Computed values

monoclinic zirconia, V_O, on the O site with 3 Zr neighbours at a mean 2.09 Å, net spin 0 μB at charge +2 and 1 μB at charge +1 by r2SCAN meta-GGA → ΔQ (+2/+1) 2.59 amu^½ Å, maximum ionic displacement between the +2 and +1 charge states 0.19 Å
corundum (alumina), Os_Al, net spin 1 μB at charge -2 and 0 μB at charge -3 by DD-r2SCAN (remark: one charge is never the lowest (negative U)) → ΔQ (-2/-3) 7.04 amu^½ Å, maximum ionic displacement between the -2 and -3 charge states 0.78 Å
H interstitial near the o-Hf0.5Zr0.5O2(100)/a-SiO2 interface, 0.9 Å into the amorphous SiO2 from interface 1, bonded to 1 O at charge +1, bonded to 1 Si at charge -1 by HSE06 hybrid DFT (remark: one site in one model; this method missed its lab check; includes rebonding) → ΔQ (+1/-1) 9.7 amu^½ Å
beta-silicon nitride (P6_3/m), Ta_Si, net spin 1 μB at charge -2 and 0 μB at charge -3 by DD-r2SCAN → ΔQ (-2/-3) 6.34 amu^½ Å, maximum ionic displacement between the -2 and -3 charge states 0.82 Å
monoclinic HfO2 (P21/c), B on Hf's site, net spin 2 μB at charge +1 and 1 μB at charge 0 by HISS (remark: it has rearranged away from the named sites; the same atoms are lower as another defect) → ΔQ (+1/0) 3.61 amu^½ Å, maximum ionic displacement between the +1 and 0 charge states 0.16 Å
an O vacancy near the interface of amorphous Al2O3 on amorphous In3GaZn2O8, 0.4 Å into the amorphous Al2O3 from interface 1, at a site bonded to 3 Al by HSE06 hybrid DFT (remark: one site in one model; one charge is only metastable; not converged with the cell's size; a lower structure may be missing; this method missed its lab check; includes rebonding) → ΔQ (+2/0) 18.7 amu^½ Å
an O vacancy near the interface of amorphous SiO2 on amorphous InGaZnO4, 5.6 Å into the amorphous SiO2 from interface 1, at a site bonded to 2 Si by HSE06 hybrid DFT (remark: one site in one model; one charge is only metastable; not converged with the cell's size; this method missed its lab check; includes rebonding) → ΔQ (+1/0) 18.6 amu^½ Å
wurtzite GaN (P63mc), interstitial W, net spin 1 μB at charge +5 and 0 μB at charge +4 by r2SCAN meta-GGA (remark: an unsure charge correction; one charge would lose its carrier to a band) → ΔQ (+5/+4) 1.81 amu^½ Å, maximum ionic displacement between the +5 and +4 charge states 0.11 Å
interstitial H near the interface of nitrided SiO2 on 4H-SiC(11-20), 6.8 Å into the 4H-SiC from interface 2, bonded to 1 C at charge +1, bonded to 4 Si at charge -1 by HSE06 hybrid DFT (remark: one site in one model; this method missed its lab check; includes rebonding) → ΔQ (+1/-1) 3.5 amu^½ Å
rock-salt magnesium oxide, P_O, net spin 1 μB at charge +2 and 2 μB at charge +1 by HSE06 hybrid DFT (remark: one charge is never the lowest (negative U)) → ΔQ (+2/+1) 5.01 amu^½ Å, maximum ionic displacement between the +2 and +1 charge states 0.75 Å
diamond cubic Si (Fd-3m), interstitial Fe, net spin 3 μB at charge +1 and 2 μB at charge 0 by r2SCAN meta-GGA (remark: this level is far from its measurements) → ΔQ (+1/0) 1.07 amu^½ Å, maximum ionic displacement between the +1 and 0 charge states 0.10 Å
interstitial H near the interface of Si3N4 on the polar faces of Al0.25Ga0.75N, 1.4 Å into the amorphous Si3N4 from interface 1, the metal face, (0001), of Al0.25Ga0.75N against Si3N4, bonded to 1 N at charge +1, bonded to 1 Si at charge -1 by HSE06 hybrid DFT (remark: one site in one model; a metastable level; the defect moves or rebonds away from this site; the H stays a proton, with its electrons on the stack's own atoms; this method missed its lab check; includes rebonding) → ΔQ (0/-1) 7.7 amu^½ Å
InGaZnO4 (IGZO) (P2/m), (F_i–H_i) defect complex, with its cations ordered, net spin 2 μB at charge +2 and 1 μB at charge +1 by DD-r2SCAN (remark: the same atoms are lower as another defect) → ΔQ (+2/+1) 3.19 amu^½ Å, maximum ionic displacement between the +2 and +1 charge states 0.20 Å
alpha-quartz SiO2 (P3221), Br on O's site, net spin 1 μB at charge 0 and 0 μB at charge -1 by r2SCAN meta-GGA → ΔQ (0/-1) 6.87 amu^½ Å, maximum ionic displacement between the 0 and -1 charge states 0.51 Å
zincite (zinc oxide), V_Zn, net spin 2 μB at charge 0 and 1 μB at charge -1 by DD-r2SCAN → ΔQ (0/-1) 2.64 amu^½ Å, maximum ionic displacement between the 0 and -1 charge states 0.17 Å
N vacancy close to the GaN(0001)/Al2O3 interface, 6.2 Å into the GaN from interface 2, the N face, (000-1), of GaN against Al2O3, at a site bonded to 4 Ga by HSE06 hybrid DFT (remark: one site in one model; this method missed its lab check) → ΔQ (+3/+1) 7.6 amu^½ Å
c-indium oxide, O_i, net spin 1 μB at charge +1 and 0 μB at charge 0 by r2SCAN meta-GGA → ΔQ (+1/0) 2.46 amu^½ Å, maximum ionic displacement between the +1 and 0 charge states 0.18 Å
wurtzite AlN (P63mc), vacancy of N, net spin 0 μB at charge +1 and 1 μB at charge 0 by HISS → ΔQ (+1/0) 1.78 amu^½ Å, maximum ionic displacement between the +1 and 0 charge states 0.14 Å
zinc-blende SiGe, Nb_Si, an ordered alloy, net spin 0 μB at charge +1 and 1 μB at charge 0 by HISS (remark: one charge would lose its carrier to a band) → ΔQ (+1/0) 10.19 amu^½ Å, maximum ionic displacement between the +1 and 0 charge states 0.83 Å
diamond (carbon), H_i, net spin 0 μB at charge +1 and 1 μB at charge 0 by HISS → ΔQ (+1/0) 1.01 amu^½ Å, maximum ionic displacement between the +1 and 0 charge states 0.54 Å
monoclinic Ga2O3, Tc on Ga's site, on the Ga site with 4 O neighbours at a mean 1.84 Å, net spin 1 μB at charge +3 and 2 μB at charge +2, in a metastable form at charge +2 by HISS → ΔQ (+3/+2) 2.18 amu^½ Å, maximum ionic displacement between the +3 and +2 charge states 0.09 Å
4H-silicon carbide, (P_Si–H_i) defect complex, on the quasi-cubic site of Si, net spin 0 μB at charge +2 and 1 μB at charge +1, in a metastable form at charge +1 by HISS (remark: one charge is never the lowest (negative U); it has rearranged away from the named sites; the pair isn't bound at some charges) → ΔQ (+2/+1) 3.00 amu^½ Å, maximum ionic displacement between the +2 and +1 charge states 0.85 Å
rutile TiO2 (P42/mnm), Ag on Ti's site, net spin 1 μB at charge -2 and 0 μB at charge -3 by HSE06 hybrid DFT (remark: depends on the cell's size) → ΔQ (-2/-3) 1.89 amu^½ Å, maximum ionic displacement between the -2 and -3 charge states 0.17 Å
hafnon (hafnium silicate), V_Si, net spin 3 μB at charge +1 and 2 μB at charge 0 by r2SCAN meta-GGA (remark: the same atoms are lower as another defect; the spin is unsure) → ΔQ (+1/0) 2.74 amu^½ Å, maximum ionic displacement between the +1 and 0 charge states 0.28 Å